{"compound": "β-Si₃N₄(0001) with a mixed termination of 6.0 NH and 6.0 Cl per nm²", "system": "etch step (*N)SiCl3 + HCl(g) → *NH + SiCl4(g) (HCl breaking the last Si-N back bond; once the site has reacted with 2 HCl), supercell cross-section 1.50 nm²", "method": "r²SCAN+rVV10", "remark": "includes the strain of a crowded layer", "length of the new nitrogen–hydrogen bond in the reaction product [Å]": 1.01}